First-principles data

crystal  symmetry  functional  lowest photon energy with direct absorption coefficient α_dir ≥ 1 μm⁻¹ [eV]  calculated absorption onset relative to the band gap [eV]  lowest photon energy with direct absorption coefficient α_dir ≥ 10 μm⁻¹ [eV]  α at 589 nm (direct transitions only) [per μm]  ideal solar cell efficiency η (thickness L = 0.5 μm, direct absorption) [%]
C10H17NO5S  C2  r²SCAN+rVV10 shifted to the HSE06 gap  5.21  0.00  5.37  0.00  0.0
C5H11F4N2P  P-1  r²SCAN+rVV10 shifted to the HSE06 gap  5.01  0.00  5.15  0.00  0.0
K5InMo4O16  C2/c, #15  r²SCAN shifted to the HSE06 gap  5.23  0.18  5.72  0.00  0.0
Rb6H4Se  Cmcm, #63  r²SCAN+rVV10 shifted to the HSE06 gap  3.17  0.08  3.85  0.00  2.2
Ca4NF5  Immm, #71  r²SCAN shifted to the HSE06 gap  3.65  0.09  4.83  0.00  0.7
high tridymite (SiO2)  -  r²SCAN shifted to the HSE06 gap  9.14  1.98  9.55  0.00  0.0
Rb2Ti3O7  P21/m, #11  r²SCAN shifted to the HSE06 gap  4.79  0.11  4.95  0.00  0.0
Na2CeVF8  P2/m  r²SCAN+U shifted to the HSE06 gap  5.55  2.70  7.24  0.00  0.0
AcScWO6  P-31c, #163  r²SCAN shifted to the HSE06 gap  5.14  0.29  5.32  0.00  0.0
La3Gd5O12  I212121, #24  r²SCAN shifted to the HSE06 gap  5.37  0.22  5.84  0.00  0.0
Ba7CoV6O21Cl4  Cmcm, #63  r²SCAN+U shifted to the HSE06 gap  3.99  0.05  4.91  0.00  0.0
CsMn2PuBr8  R-3, #148  r²SCAN+U+rVV10 shifted to the HSE06 gap  3.88  0.75  5.57  0.00  0.3